DFT results

Q: What does ωB97M-V//PBE0-D3(BJ) give for the gas-phase reaction ZnEt2(NCMe) → ZnEt2 + MeCN (NCMe: acetonitrile) (remark: not checked against measurements; a ligand is only loosely held)?
A: The Gibbs energy of reaction at 298 K and 1 bar is -16 kJ/mol.

Task: estimate the ωB97M-V//PBE0-D3(BJ) result for the gas-phase reaction [V(iPr)4]2 → 2 V(iPr)4 (remark: not checked against measurements; spin-contaminated; a ground state's spin is unsure; the dimer is a loose pair).
Answer: Gibbs energy of reaction at 298 K and 1 bar -34 kJ/mol